First-principles data

Within r²SCAN+rVV10, a surface W atom (bonded to 10 W, and to Cl of the adsorbate; level with the adsorbate-free surface's top heavy atom; one of 2 alike) beside reacted SiH3Cl (split into SiH3 (on W) and Cl (on W)) on clean W(110) (surface coverage 0.88 nm⁻²) (remark: other products may be lower) is found to have a min. W-W bond distance of 2.68 Å, a longest W–W bond length of 3.19 Å and a r(W_surf–Cl_ads) of 2.49 Å.